Computed values

| compound | symmetry | system | functional | remark | result |
|---|---|---|---|---|---|
| beta-Ga2O3 | C2/m | vacancy-mediated C diffusion on the O sublattice, path: the lowest for long-range travel along one line, charge 0 | r2SCAN | a rival form or path lies close; not checked against measurements | lowest principal value of the saddle's elastic dipole less the ground state's orientation average (positive if it expands the crystal) -26.6 eV; middle principal value of the saddle's elastic dipole less the ground state's orientation average (positive if it expands the crystal) -4.1 eV; highest principal value of the saddle's elastic dipole less the ground state's orientation average (positive if it expands the crystal) 9.9 eV |
| InGaZnO4 (amorphous, low density, 4.75 g/cm³) | - | H atom (neighbours Zn at 1.82 Å (which has 3 O), In at 1.88 Å (5 O); nearest O at 2.66 and 2.69 Å) at an O vacancy holding two H (charge 0; as two H on metals; the missing O was bonded to 1 In and 3 Zn; nearest metals Zn at 1.9 Å, In at 2.0 Å, Zn at 2.1 Å, Zn at 2.9 Å and Zn at 3.1 Å) | r2SCAN | such values missed their lab check, which had only other elements; a learned potential made the glass | quadrupole coupling C_Q of ²H 0.058 MHz; field-gradient asymmetry η 0.18 |
| the reaction Si2H6* → SiH3SiH2* + H* on Mo(110) precovered with 4.5 N(CH3)2 per nm² | - | 1.12 nm² cell | rev-vdW-DF2 | the saddle is mainly another motion than the bond's breaking | Si-H distance in the transition state (breaking bond) 1.58 Å; magnitude of the transition state's imaginary frequency (rigid slab) 73 cm-1; net Bader charge on the adsorbate in the transition state -0.11 e; zero-point correction to the forward barrier -0.01 eV |
| reaction Rh(CH3CH(CH2)CH3)F* → RhF* + CH3CH(CH2)CH3* on Al/Rh-terminated RhAl(110) | - | - | optB88-vdW//rev-vdW-DF2 | this method puts whole depositions too far uphill | reaction energy (each species adsorbed separately) 0.69 eV |
| HfZrO4 | Pc | vacancy of O, polar orthorhombic phase, Hf and Zr in alternate (001) planes, charge 0, on the O site with 2 Hf at 2.12 to 2.24 Å and 2 Zr at 2.15 to 2.26 Å | r2SCAN | such values missed their lab check, which had only other elements | initial-state Zr 3d binding-energy shift from the perfect crystal (one atom 2.1 Å from the defect's centre) -0.52 eV; initial-state Zr 3d binding-energy shift from the perfect crystal (one atom 2.3 Å from the defect's centre) -0.32 eV |
| gaseous SiF2(NEtMe)⁻ | - | singlet, anion of: (ethylmethylamido)difluorosilicon | ωB97X-D3(BJ) | - | Hirshfeld charge on the Si atom -0.03 e; Hirshfeld charge on each F atom -0.30 e; Hirshfeld charge on the ethylmethylamido ligand -0.36 e |
| a-In–Ga–Zn–O with cation ratio In:Ga:Zn = 1:3:2 | - | O atom (bonded to 2 Ga and 1 Zn; 3.49 Å from the defect) at interstitial H (charge +1; as a hydroxyl; nearest metals Zn at 2.5 Å, In at 2.5 Å, Ga at 2.5 Å, Zn at 2.6 Å and In at 2.7 Å) | LAK on r2SCAN geometries | such values missed their lab check; a learned potential made the glass | quadrupole coupling C_Q of ¹⁷O 3.21 MHz |
| a-SiO2 with OH:Si = 1:6 (Si36O75H6 cell) | - | one N2 molecule, most stable location in one simulation box, center-to-nearest-atom distance in undisturbed glass: 3.21 Å, shortest contact: N···O 3.01 Å | rev-vdW-DF2 on r2SCAN+rVV10 geometries | not checked against measurements; the glass is a bond-switching model | solution energy (from the free gas, negative if bound) -0.28 eV |
| zincite (ZnO) | - | N-on-O substitution, charge +1, spin 1, about C1 symmetry, nucleus: O with 4 Zn at 1.92 to 2.00 Å, 3.18 Å from the atom with the most spin | DD-PBE0 on HSE06 geometries | this charge is never the stable one | isotropic ¹⁷O hyperfine coupling a -3.21 MHz; axial ¹⁷O hyperfine coupling b (A∥ = a + 2b) -4.49 MHz; quadrupole coupling eQVzz/h of ¹⁷O -0.97 MHz; net spin on the atom (in its Voronoi cell) 0.048 electrons |
| atomic hydrogen adsorbate on unpassivated TiN(100) | - | coverage of 0.86 nm⁻² | vdW-DF2 | - | shortest bond from adsorbate H to surface Ti 1.76 Å |
| bare Co(0001) slab | - | C atom (in C6H18N3Si; bonded to 3 H and N; one of 6 alike) of reacted SiH(NMe2)3 (split into C6H18N3Si (on Co) and H (on Co)), surface coverage 1.19 nm⁻² | r2SCAN+rVV10 | other products may be lower | shortest bond length C-H 1.09 Å; longest bond length C-H 1.10 Å; bond length C-N 1.45 Å; height above the adsorbate-free surface's top heavy atom 4.8 Å |
| Ga | Cmce | b > c > a | PBEsol + Boltzmann transport with electron-phonon scattering | the phonons aren't converged | phonon-limited resistivity at 295 K (along a) 6.74 μΩ cm; phonon-limited resistivity at 295 K (along b) 43.9 μΩ cm; phonon-limited resistivity at 295 K (along c) 16.0 μΩ cm; phonon-limited resistivity at 295 K (from the conductivity's mean over directions) 12.8 μΩ cm; electron mean free path at 295 K, as ρλ over the phonon-limited resistivity 12.3 nm |